Calculated properties

Q: What does DFT (PBEsol) give for As substituting for Si (site 5 of 5) in CSi5 [P-6m2] (1 in 30)?
A: The density of states within about 0.4 eV of the Fermi energy is 0.184 states/eV per atom.

Q: What does DFT (PBEsol) give for neutral bromine on the chlorine site in Sr2H2ClBr [P4mm, No. 99] (cell size N_atoms = 24)?
A: The average displacement of first-nearest-neighbor atoms away from the defect site is 0.013 Å and the maximum atomic displacement in the host lattice is 0.037 Å.

Task: estimate the rev-vdW-DF2 result for WMoSe2Te2 [P3m1, No. 156].
Answer: lattice parameter along the a axis 3.419 Å and lattice constant c 13.60 Å

Q: What does DFT (PBE) give for a neutral osmium-site vacancy in TiOsP [P31m, No. 157] (27-site supercell, all Δμ = 0 relative to the elemental phases) (remark: doubtful: it includes the strain energy of another functional's geometry)?
A: The E_form is 0.43 eV.

Q: What does DFT (PBEsol) give for a freestanding sheet of chromium(III) chloride (CrCl3)?
A: The average nearest-neighbor distance is 2.324 Å, the distance between the outermost atomic planes is 2.640 Å, the lattice parameter along the a axis is 5.933 Å and the avg. distance from Cl to its 2 NNs is 2.324 Å.

Q: What does DFT (PBEsol) give for the InGaS3 (0 1 0) surface [Cc, No. 9] (10.0 Å thin film)?
A: The electron affinity (EA) is 5.08 eV.

Task: estimate the MACE-MPA-0 (machine-learned potential) result for a neutral oxygen-site vacancy (site 1 of 6) in HfZr3O8 [Pmm2, No. 25] (24-site supercell, all Δμ = 0 relative to the elemental phases).
Answer: E_form 5.73 eV

In experiments on HfO2 (phase not stated), the electron affinity is 2.7 eV.
Q: What does SCAN give for the polar orthorhombic hafnium oxide (1 0 0) surface [Pca21, No. 29] (10.4 Å thin film)?
A: The electron affinity (EA) is 2.95 eV.

Q: What does rev-vdW-DF2 give for a neutral tungsten-site vacancy in WTaTe4 [P-6m2, No. 187] (cell size N_atoms = 24)?
A: The average displacement of first-nearest-neighbor atoms away from the defect site is -0.065 Å and the maximum atomic displacement in the host lattice is 0.154 Å.

Q: What does PBE+D3(BJ) give for SrPbBr2I2 [C2/m]?
A: The atomic volume is 40.8 A^3/atom.

Task: estimate the HSE06+D3(BJ) result for chalcopyrite BeSnAs2 [I-42d].
Answer: calculated minimum vertical band gap 1.568 eV

Q: What does PBE+D3(BJ) give for the Mg2SSe (11-20) surface [P3m1, No. 156] (4.1 Å thin film)?
A: The calculated band-gap energy is 3.01 eV.

Q: What does DFT (PBEsol) give for the neutral fluorine self-interstitial in potassium hexafluoroplatinate(IV) (K2PtF6) [P-3, No. 147] (cell size N_atoms = 27)?
A: The total magnetic moment per cell is 1 μ_B and the highest spin moment of any atom is 0.326 μ_B.

Task: estimate the DFT (PBEsol) result for Ge2ZrTiO8 [I-4, No. 82] (remark: doubtful).
Answer: hole effective mass (harmonic mean over directions) 1.530 m_0

Task: estimate the DFT (PBEsol) result for the AgAl (11-20) surface [R-3m, No. 166] (10.2 Å thin film).
Answer: density of states within about 0.2 eV of the Fermi energy 0.405 states/eV per atom

Q: What does HSE06@PBE give for the (11-20) surface of GeSi2 [P3m1] (7.8 Å film, hydrogen-capped)?
A: The calculated minimum vertical band gap is 1.852 eV.